DFT results

[BEEF-vdW] BiAlCl6 (R-3): GH = 18.54 GPa, polycrystalline Young's modulus (Hill) = 45.28 GPa, elastic tensor component C11 = 48.25 GPa, elastic tensor component C12 = 7.84 GPa, elastic tensor component C13 = 19.77 GPa
[MACE-MPA-0 (machine-learned potential)] Hg2SiTe4 (I-42m): cell volume per atom = 36.1 Å3/atom
[PET-OMat-S (machine-learned potential)] BaMnOsO6 (P-31m): GH = 22.49 GPa, polycrystalline Young's modulus (Hill) = 59.98 GPa, maximum phonon frequency at Γ (simulation cell) = 624.0 1/cm, relative energy vs. P312 ordering = 114.0 meV atom⁻¹, ν_VRH = 0.333, longitudinal wave velocity of the polycrystalline aggregate = 3.954 km/s
[r2SCAN] Pt2PdNi3 (P3m1): formation energy from the elements = -0.01 eV atom⁻¹
[HSE06] Sr2UCdO6 (Fm-3m) (remark: doubtful): harmonic average of the effective mass of holes over crystal directions = 1.032 m0
[HSE06] FeSbTe (P21/c), +1.5% uniaxial deformation along [100]: theoretical direct band gap = 1.014 eV, harmonic average of the effective mass of holes over crystal directions = 0.439 m0, strain energy Es = 2.760 meV atom⁻¹, axial stress under uniaxial loading (tensile positive) = 3.016 GPa
[PBEsol] CaSnS3 (Cmcm), fixed SrSnS3 cell: theoretical band-gap energy = 0.27 eV; vs expt.: CaSnS3 (orthorhombic, Pnma): band gap = 1.72 eV (film)
[r2SCAN] Ti2InN MAX phase, -2.4% uniaxial deformation along [1-100]: theoretical band-gap energy = 0.00 eV; vs expt.: unstrained Ti2InN (Cr2AlC type, P63/mmc): band gap = 0 eV (a metal, no gap)